First-principles data

In2GaAs3 (I-4m2) by DFT-PBEsol => lattice constant a 4.204 Å, lattice constant c 17.88 Å, density 5.508 g/cm³, mean distance to the nearest neighbour 2.555 Å, shortest distance between two atoms 2.494 Å